Within optB88-vdW, IrSn (space group P-3m1) is found to have a density of states within about 0.4 eV of the Fermi energy of 0.427 states/eV per atom. Pd-site Ag (Ag_{Pd}) in PdTe2 (space group P-3m1) (1 of 9 replaced) was studied in DFT-HSE06, where its density of states within about 0.4 eV of the Fermi energy equals 0.390 states/eV per atom. pyrite-type FeTe2 was studied in vdW-DF3-opt2, where its density of states within about 0.4 eV of the Fermi energy equals 1.122 states/eV per atom. Within DFT-r2SCAN, the (110) surface of Hf2Au3Cu (space group P4mm) (4.9 Å film) is found to have a WF of 4.45 eV.